We ran r²SCAN on cubic ScRu2In (space group Fm-3m) and found that its interband ε2 (3 eV) is 18 and its interband ε2 (5 eV) is 7.6.

When orthorhombic Ti6NiC4 (space group Cmcm) is calculated with r²SCAN, the volume is 11.6 Å³ per atom.

We ran r²SCAN on rhombohedral Sc3IrO6 (space group R-3) and found that its electron mass (in the ab plane) is 3.4 m_e and its electron mass (along c) is 5.1 m_e.

When tetragonal Ti5ZnGa4 (space group P4/mmm) is calculated with r²SCAN, the states at the Fermi level is 0.51 per eV per atom.

When monoclinic Ca2Cu(PO4)2 (space group C2/m) is calculated with r2SCAN+U, the largest spin moment within a sphere is 0.72 μB.

We ran r²SCAN on Mg2Ni5ZnB2 (space group P4/mbm) and found that its calculated band gap is 0.00 eV.

We ran r2SCAN+rVV10 on monoclinic Tl2PbUSe4 (space group P2/m) and found that its field gradient Vzz (Pb) is 2.55 ×10²¹ V/m² and its field gradient's asymmetry (Pb) is 0.08.

When tetragonal KTl2CuCl5 (space group I4cm) is calculated with r2SCAN+U+rVV10, the mean Bader basin volume (K) is 22.0 Å³, the mean Bader basin volume (Tl) is 27.3 Å³, the mean Bader basin volume (Cu) is 12.8 Å³ and the mean Bader basin volume (Cl) is 29.8 Å³.